DFT results

amorphous Al2O3 with 7.2 F per nm², Al atom (bonded to O and 2 C, and to F of the surface) of intact adsorbed AlMe2(OiPr), coverage 0.90 per nm² by PBEsol ΔSCF on r2SCAN+rVV10 geometries (remark: its lab check passed, but had no case like this; one small patch, and a learned potential made the glass; the surface is metastable, as it has a lower form; a bond of the surface opens) -> aluminum 2p3/2 core-electron binding energy shift (ΔCEBE) from the same level in the substrate -1.21 eV
bare AlN(10-10), Al atom (bonded to 2 C, and to N of the surface) of intact adsorbed AlEt3, coverage 1.08 per nm² by PBEsol ΔSCF on r2SCAN+rVV10 geometries (remark: not checked against measurements; partly dissociated, with a bond stretched by over 18%; at best metastable, as a reacted form is lower) -> aluminum 2p3/2 binding energy minus that of aluminum bonded to 3 carbon atoms in gaseous AlEt3 -0.80 eV